DFT results

formula	space group	case	method	remark	result
Y2ZrN3	P-3m1	-	r2SCAN meta-GGA	-	resistivity at 300 K (a) 19 μΩ cm; resistivity at 300 K (c) 34 μΩ cm
Cu3FeS4	P-43m	-	r2SCAN meta-GGA	-	vibrational free energy (50 K) 38 meV/atom; vibrational free energy (100 K) 35 meV/atom; vibrational free energy (200 K) 19 meV/atom; vibrational free energy (298 K) -7 meV/atom; vibrational free energy (600 K) -129 meV/atom; vibrational free energy (1000 K) -350 meV/atom
Heusler Ni2ZrGa	-	-	r2SCAN meta-GGA	-	resistivity at 300 K 120.0 μΩ cm
Ag4Hg3Sn2Se9	P1	valence-band holes	r2SCAN with spin–orbit coupling	The undoped crystal's own electrons and holes change the coefficient by 10 μV/K or more up to 10¹⁸ per cm³ at 600 K and up to 10¹⁹ at 900 K, and the second set's often at heavier doping and lower temperature too. Those values, of which some even have their sign reversed, hang on the gap, and on giving electrons and holes the same relaxation time. r2SCAN usually makes a gap too narrow. HSE06 gives these bands a gap of 0.95 eV	Seebeck coefficient at 300 K (doping 1e+18 per cm³) 511 μV/K; Seebeck coefficient at 300 K (doping 1e+19 per cm³) 318 μV/K; Seebeck coefficient at 300 K (doping 1e+20 per cm³) 155 μV/K; Seebeck coefficient at 300 K (doping 1e+21 per cm³) 69 μV/K